## Ag3 Cs3 Sb2 (R-3m, no. 166)
DD-RSH-CAM results
calculated lowest direct band-gap energy E_dir: 2.232 eV

## Sn2 Sr1 Te3 (P-3m1, no. 164)
rev-vdW-DF2 results
calculated lowest direct band-gap energy E_dir: 0.539 eV